freestanding (111)-oriented monoclinic HfO2 (P21/c) thin film with a thickness of 8 cation layers, lattice relaxed parallel to the surface, original as-cut areas, both faces bare | one-shot HSE06 on r²SCAN+rVV10 orbitals and geometries (remark: not checked against measurements; the k-mesh can miss a band edge) | ionisation potential averaged over the two faces: 7.97 eV | E_vac − E_CBM averaged over both faces: 2.33 eV | calculated band gap (counting any surface states): 5.64 eV
T-phase (P42/nmc) ZrO2 (112) film with 5 layers of metal ions and vacuum on both sides, indexed with a = 3.6 Å, b = 3.6 Å, c = 5.2 Å, no adsorbates, symmetry imposed | one-shot HSE06 on r²SCAN+rVV10 orbitals and geometries (remark: this method missed its lab check; keeps its phase only while its symmetry is held; the k-mesh can miss a band edge) | ionisation potential from the bulk valence band maximum averaged over the two faces: 7.26 eV
freestanding (111)-oriented monoclinic Hf0.5Zr0.5O2 (P21/c) thin film with a thickness of 5 cation layers, Hf/Zr alternating plane by plane, 1×2 in-plane cell, unpassivated | one-shot HSE06 on r²SCAN+rVV10 orbitals and geometries (remark: not checked against measurements; the k-mesh can miss a band edge) | ionisation potential averaged over the two faces: 7.88 eV | E_vac − E_CBM averaged over both faces: 2.41 eV | calculated band gap (counting any surface states): 5.46 eV